DFT results

* InTe (Fm-3m, cubic), +2% uniaxial strain along [110], other dimensions held: DFT-r2SCAN mean distance to the nearest neighbour 3.116 Å, shortest distance from Te to its first shell of neighbours 3.116 Å, longest distance from Te to its first shell of neighbours 3.147 Å
* Fe2PtNi9 (Cmmm), +3% uniaxial strain along [001], other dimensions held: DFT-PBEsol mean distance to the nearest neighbour 2.452 Å, shortest distance from Pt to its first shell of neighbours 2.501 Å, longest distance from Pt to its first shell of neighbours 2.568 Å
* Fe5Te8 (C2/m), on the lattice of V5Te8: DFT-PBEsol mean distance to the nearest neighbour 2.579 Å, mean distance from the Fe site to its first shell of neighbours 2.766 Å
* Tl2GeI4 (I4/mmm, tetragonal), on the lattice of Cs2GeI4: DFT-PBEsol mean distance to the nearest neighbour 3.179 Å, mean distance from the Tl site to its 9 nearest neighbours 3.967 Å